Calculated properties

1. ordered Sn0.5Ge0.5O2 (#109): GGA-PBE energy of mixing ΔE_mix (reference states: SnO2 and GeO2, both in space group P42/mnm) 40.76 meV/atom